* α-cristobalite SiO2(101) with a single-silanol density of 4.9 nm⁻², reaction B-O-H* + AlMe3 → B-O-AlMe2* + CH4 (next cycle's ligand exchange; following O-H* + BCl3 → O-BCl2* + HCl and then O-BCl2* + H2O → O-BCl(OH)* + HCl and then O-BCl(OH)* + H2O → O-B(OH)2* + HCl; the grafted B is bonded to one O of the surface), cell area 1.63 nm²: HSE06-D3(BJ)//r2SCAN+rVV10 calculated gap of the thin slab with its surface states (before the step) 7.70 eV, highest occupied level of the slab (before the step, relative to vacuum) -8.98 eV, lowest unoccupied level of the slab (before the step, relative to vacuum) -1.28 eV, calculated gap of the thin slab with its surface states (at the transition state) 5.61 eV